Calculated properties

Task: estimate the rev-vdW-DF2 result for cyclo[CH(SiH)CHCHCHCH] adsorbed on Sc/Si-terminated ScSi(010) (axes c < a < b) (remark: the program warned about an electronic state).
Answer: net Bader charge on the adsorbate -0.87 e, work function change on adsorption (one adsorbate per 1.16 nm²) 0.09 eV and highest harmonic wavenumber of the adsorbate 3107 cm-1